Simulation summary

| Compound | Case | Theory | Remark | Zinc-67 quadrupolar coupling C_Q [MHz] |
|---|---|---|---|---|
| low-density a-InGaZnO₄ (ρ = 5.53 g/cm³) | Zn atom (bonded to 5 O at 1.88 to 2.47 Å), melt-quench model no. 3, without defects | HSE06 on r2SCAN geometries | such values missed their lab check; a learned potential made the glass | 21.9 |